Simulation summary

[DFT (r2SCAN)] Fe3CdAlB3 in No. 59 (remark: the magnetic order is undecided): net spin moment = 0.6 μ_B/atom
[DFT (r2SCAN)] PdGa4 in No. 229: net spin moment = 0.0 μ_B/atom
[HSE06+D3] magnesium indium selenide (MgIn2Se4) in No. 166: net spin moment = 0.0 μ_B/atom
[DFT (r2SCAN)] CrB-type nickel monoboride: net spin moment = 0.0 μ_B/atom
[DFT (r2SCAN)] Y2NiSi2 in No. 12 (remark: the magnetic order is undecided): net spin moment = 0.1 μ_B/atom
[DFT (r2SCAN)] La2TeF4 in No. 166: net spin moment = 0.0 μ_B/atom
[DFT (r2SCAN)] PrPt5 in No. 191 (remark: 4f moments left out): net spin moment = 0.0 μ_B/atom
[r2SCAN+rVV10] CsLiO in No. 129: net spin moment = 0.0 μ_B/atom
[r2SCAN+rVV10] CsHgSbSe3 in No. 14: net spin moment = 0.0 μ_B/atom
[DFT (r2SCAN)] rhombohedral LaAlO3 in R-3c: net spin moment = 0.0 μ_B/atom
[DFT (r2SCAN)] ordered CrAs0.5P0.5 in No. 51: net spin moment = 0.0 μ_B/atom
[HSE06+D3] TiOBr2 in C2/m: net spin moment = 0.0 μ_B/atom